DFT results

- orthorhombic PdGe(101) with a cubic TaC(100) overlayer: r2SCAN+rVV10 work of interfacial separation 1.92 J m-2, shortest film–substrate distance 2.20 angstrom, contact potential -1.01 eV